{"formula": "transition state of the gas-phase silylation SiHCl3 + SiHCl3 → Si2Cl6 + H2", "case": "singlet-state reaction", "xc": "ωB97X-D3(BJ)", "imag. freq. (abs. value) [cm-1]": 1318, "length of the extra silicon-hydrogen bond connecting the two reaction partners [Å]": 1.59, "Si-H Mayer bond order (extra bond between the reactants)": 0.37, "Hirshfeld charge of the first reactant fragment [e]": 0.08}
{"formula": "transition state of the gas-phase ligand exchange Ir(Me-amd)(CO)2 + BH3 → IrH(CO)2 + BH2N(C(CH3)(NCH3))(CH3)", "case": "singlet path, step 1 of 2; Me-amd: N,N'-dimethylacetamidinate", "xc": "ωB97X-D3(BJ)", "imag. freq. (abs. value) [cm-1]": 87, "Hirshfeld charge of the first reactant fragment [e]": 0.34}
{"formula": "transition state of the gas-phase reaction Hf(CH3O)(MeCp)2(CH3) + Si(NH2)4 → Hf(NHSi(NH2)3)(CH3O)(MeCp)2 + CH4", "case": "singlet path; second reactant: a molecular model of an amino group; surface modeled: silicon nitride", "xc": "ωB97X-D3(BJ)", "imag. freq. (abs. value) [cm-1]": 1324, "length of the extra hafnium-hydrogen bond connecting the two reaction partners [Å]": 2.17, "Hf-H Mayer bond order (extra bond between the reactants)": 0.22, "Hirshfeld charge of the first reactant fragment [e]": 0.04}
{"formula": "the transition state of the gas-phase ligand exchange CuCl + AlH(CH3)2 → CuH + Al(CH3)2Cl", "case": "singlet path, step 1 of 2", "xc": "ωB97X-D3(BJ)", "imag. freq. (abs. value) [cm-1]": 134, "length of the extra copper-aluminum bond connecting the two reaction partners [Å]": 2.37, "Cu-Al Mayer bond order (extra bond between the reactants)": 0.22, "length of the extra copper-carbon bond connecting the two reaction partners [Å]": 2.18, "Cu-C Mayer bond order (extra bond between the reactants)": 0.39, "length of the extra copper-hydrogen bond connecting the two reaction partners [Å]": 2.01}
{"formula": "transition state of the gas-phase ligand exchange Ti(N(CH3)2)4 + Si2H6 → TiH(N(CH3)2)3 + CH3N(CH3)SiH2SiH3", "case": "singlet-state reaction", "xc": "ωB97X-D3(BJ)", "imag. freq. (abs. value) [cm-1]": 81, "length of the extra titanium-silicon bond connecting the two reaction partners [Å]": 2.94, "Ti-Si Mayer bond order (extra bond between the reactants)": 0.16, "Hirshfeld charge of the first reactant fragment [e]": 0.20}
{"formula": "the transition state of the gas-phase reaction Hf(CH3O)(MeCp)2(CH3) + B(OH)(OSiH3)2 → Hf(OB(OSiH3)2)(CH3O)(MeCp)(CH3) + MeCpH", "case": "singlet path; second reactant: a molecular model of boron's hydroxyl; surface modeled: silica; MeCpH: 1-methylcyclopentadiene", "xc": "ωB97X-D3(BJ)", "imag. freq. (abs. value) [cm-1]": 1155, "Hirshfeld charge of the first reactant fragment [e]": 0.14}
{"formula": "transition state of the gas-phase silylation Al(CH3CH(CH3)O)(CH3)2 + Si2H6 → Al(CH3CH(CH3)O)(SiH3)(CH3) + SiH3CH3", "case": "singlet-state reaction", "xc": "ωB97X-D3(BJ)", "imag. freq. (abs. value) [cm-1]": 344, "length of the extra aluminum-silicon bond connecting the two reaction partners [Å]": 2.59, "Al-Si Mayer bond order (extra bond between the reactants)": 0.34, "Hirshfeld charge of the first reactant fragment [e]": 0.00}
{"formula": "the transition state of the gas-phase reaction WF6 + cyclo[OSiH2OSiH2OSiH2] → W(OSiH2OSiH2OSiH2F)F5", "case": "singlet path; second reactant: a molecular model of a siloxane ring of three Si; surface modeled: silica", "xc": "ωB97X-D3(BJ)", "imag. freq. (abs. value) [cm-1]": 131, "Hirshfeld charge of the first reactant fragment [e]": 0.02}